Crystal  Space group  System  Method  Ionization potential [eV]
tungsten(VI) oxide  Cc, #9  (010)-oriented surface  r2SCAN+U  8.95
TiZr2O6  P21/c, #14  (211)-oriented surface  r²SCAN  6.80